We ran a learned potential, on a structure that the potential relaxed and DFT didn't on Ca2Sc2Hf4C6Bi (space group P2/m) and found that its mean atomic volume of the structure optimised with a machine-learned potential and not with DFT is 16.54 A^3/atom, its energy of formation ΔE_f from a machine-learned interatomic potential at the geometry optimized with that potential rather than DFT is -0.724 eV atom⁻¹ and its ΔE_MLIP vs. competing phases (MLIP-relaxed, not DFT-relaxed) is 202 meV atom⁻¹.

When TaNi (space group R-3m) is calculated with r2SCAN (remark: the magnetic order is undecided), the magnetization M is 0.13 μB/atom.

When the neutral point defect V_Au in Th3Sc3Zr4Pt7Au3Pb7Sn3 (space group R3m) (Au-rich conditions) is calculated with r²SCAN+rVV10, the E_form is 1.96 eV.

When lithium metathioborate (LiBS2) (space group Pna21) is calculated with HSE06, the theoretical energy band gap is 4.39 eV.

When Cu6Sn4Si6P12S (space group I-43m) is calculated with r²SCAN+rVV10, the theoretical density is 4.43 g/cm3 and the cohesion energy is 4.11 eV atom⁻¹.

When Mg4In34CrSnN40 (space group Pm) is calculated with r2SCAN, the magnetization M is 0.00 μB/atom.

We ran r2SCAN on B10O9N4 (space group P-62m) and found that its cell volume per atom is 12.2 A^3/atom.

When Sc5Te4Se4 (space group P1) is calculated with r²SCAN+rVV10, the theoretical density is 4.95 g/cm3, the energy above the lowest-energy combination of other phases is 66 meV atom⁻¹, the cohesion energy is 4.82 eV atom⁻¹ and the DOS(E_F) is 0.29 per eV per atom.

We ran HSE06 on In2IrO6 (space group P42/mnm) and found that its theoretical energy band gap is 1.19 eV.

When beta-NaFeO2-type lithium thiogallate is calculated with r2SCAN, the theoretical density is 2.91 g/cm3, the energy above the lowest-energy combination of other phases is -103 meV atom⁻¹ and the cohesion energy is 3.77 eV atom⁻¹. In experiments on LiGaS2 (Pna21), the density is 2.94 g/cm³ (calculated X-ray density).

We ran r²SCAN+rVV10 on the (101) surface plane of NaGdAg8Cd2Sn4Se8S8 (space group C2) and found that its surface energy per unit area is 0.59 J m⁻².

We ran r2SCAN on KCu3WS4 (space group P21) and found that its cell volume per atom is 23.4 A^3/atom.

When KSc3S4 (space group R-3m) is calculated with r²SCAN+rVV10, the G is 43 GPa and the Young's modulus E is 109 GPa.

When LiLa2TaO6 (space group P21/c) is calculated with r2SCAN, the bulk modulus B_0 is 103 GPa.

When the (10-17) surface plane of Ni2IrPt (space group R-3m) is calculated with r2SCAN, the work function Φ is 4.96 eV.

When ordered In0.5GaAl0.5O3 (space group Pna21) is calculated with r²SCAN+rVV10, the theoretical smallest direct gap is 3.13 eV.